Computed values

DFT (PBEsol) run on tetragonal ZrTaN (No. 129), (100) face, film 7.7 angstroms in thickness finished: mean nearest-neighbour distance = 2.115 Å, film thickness (nucleus to nucleus) = 6.145 Å, shortest nearest-neighbor distance = 1.987 Å
PBE+D3(BJ) run on trigonal Zr3HfSe8 (No. 164), nanosheet, 2L finished: mean nearest-neighbour distance = 2.678 Å, out-of-plane distance between the outermost atoms = 9.257 Å, mean interlayer distance = 6.066 Å
DFT (PBEsol) run on trigonal Cd2AsCl (No. 156), (11-20) face, film 6.6 angstroms in thickness finished: mean nearest-neighbour distance = 2.552 Å, film thickness (nucleus to nucleus) = 5.101 Å, shortest nearest-neighbor distance = 2.502 Å
DFT (PBE) run on monoclinic SnGeO4 (No. 13), (001) face, film 10.1 angstroms in thickness finished: mean nearest-neighbour distance = 1.909 Å, film thickness (nucleus to nucleus) = 9.564 Å, shortest nearest-neighbor distance = 1.800 Å
DFT (PBEsol) run on orthorhombic lanthanum scandate, (001) face, film 8.5 angstroms in thickness finished: mean nearest-neighbour distance = 2.111 Å, film thickness (nucleus to nucleus) = 7.300 Å, shortest nearest-neighbor distance = 1.977 Å
DFT (PBEsol) run on AuAg3, (0001) film, about 9 Å thick, with Pd for the outermost Ag finished: mean nearest-neighbour distance = 2.789 Å, out-of-plane distance between the outermost atoms = 6.972 Å, first-neighbor distance from a substitutional site to the film's host atoms = 2.777 Å
DFT (PBEsol) run on orthorhombic iron diantimonide (No. 58), (010) face, film 16.1 angstroms in thickness (remark: doubtful) finished: mean nearest-neighbour distance = 2.502 Å, film thickness (nucleus to nucleus) = 14.82 Å, shortest nearest-neighbor distance = 2.426 Å
DFT (PBE) run on monoclinic GaCuSeTe (No. 9), (010) face, film 4.2 angstroms in thickness finished: mean nearest-neighbour distance = 2.425 Å, film thickness (nucleus to nucleus) = 2.641 Å, shortest nearest-neighbor distance = 2.359 Å
PBE+D3(BJ) run on BiSbSTe2 (R3m), sheet, 2 layers finished: mean nearest-neighbour distance = 2.963 Å, out-of-plane distance between the outermost atoms = 16.70 Å, mean interlayer distance = 9.752 Å
PBE+D3(BJ) run on ZrSnSSe3 (Cm), sheet, 2 layers finished: mean nearest-neighbour distance = 2.621 Å, out-of-plane distance between the outermost atoms = 9.370 Å, mean interlayer distance = 6.082 Å
rev-vdW-DF2 run on rhombohedral SnZnS2 (No. 160), nanosheet, 1 layer thick finished: mean nearest-neighbour distance = 2.439 Å, out-of-plane distance between the outermost atoms = 4.789 Å, lattice parameter a = 3.841 Å
DFT (r2SCAN) run on orthorhombic platinum silicide (No. 62), (100) face, film 5.6 angstroms in thickness finished: mean nearest-neighbour distance = 2.365 Å, film thickness (nucleus to nucleus) = 4.583 Å, shortest nearest-neighbor distance = 2.350 Å